Computed values

NbMoSe4 (niobium molybdenum selenide) (P-6m2) by rev-vdW-DF2 → density of states within about 0.4 eV of the Fermi level 0.425 states/eV per atom
B12P6As3Bi2Sb (Pm) by PBEsol (remark: doubtful: the gap is so narrow that the bands may be crossed or inverted) → calculated band gap 0.14 eV